Simulation summary

Within r²SCAN+rVV10, a slab model of the orthorhombic Pca21 HfO2 (001) surface (free-standing, 6 cation layers) (polar axis c, 1×2 cell, with 2 × (OH⁻ added on the positive face and H⁺ added on the negative face), doped with 2 Sm for Hf and 1 O vacancy per 52 Å² cell, dopants in the outermost cation layer at the polarization's negative face) (remark: not checked against measurements) is found to have a solution energy (taking up bixbyite Sm2O3 and giving off monoclinic HfO2) of -0.612 eV per Sm. a freestanding (101)-oriented tetragonal ZrO2 (P42/nmc) thin film with a thickness of 6 cation layers (indexed on a 3.6 × 3.6 × 5.2 Å cell, bare, doped with 2 Sm for Zr and 1 O vacancy per 45 Å² cell, dopants in the middle layers) was studied in r²SCAN on r²SCAN+rVV10 geometries (remark: not checked against measurements; the doped film is only metastable), where its solution energy (taking up bixbyite Sm2O3 and giving off monoclinic ZrO2) equals -0.142 eV per Sm and its magnitude of the change on doping in the vacuum-level step equals 0.05 eV. anatase TiO2 (101) (bulk I41/amd, free-standing slab, 6 cation layers) (2×1 cell, bare, doped with 2 Sm for Ti and 1 O vacancy per 39 Å² cell, dopants in the outermost cation layer) was studied in LDA on r²SCAN+rVV10 geometries (remark: not checked against measurements), where its solution energy (taking up bixbyite Sm2O3 and giving off rutile TiO2) equals 0.588 eV per Sm and its change on doping in the vacuum-level step (face near the dopants minus far face) equals -1.51 eV.